a Ga dangling bond with three N back-bonds plus an added H atom near the interface between SiO2 and the polar faces of GaN (at a depth of 0.6 Å in GaN, measured from interface 1 between its Ga face (0001) and SiO2) was studied in DFT-r2SCAN (remark: one site in one model; this method missed its lab check), where its Ga–H bond length in charge state 0 equals 1.526 Å, its harmonic Ga–H stretching wavenumber in charge state 0 equals 2149 1/cm, its Ga-H stretch wavenumber with anharmonic correction, charge 0 equals 2109 1/cm, its harmonic Ga–²H stretching frequency, charge state 0 equals 1531 1/cm and its anharmonic Ga-deuterium stretching vibrational frequency in the 0 charge state equals 1510 1/cm.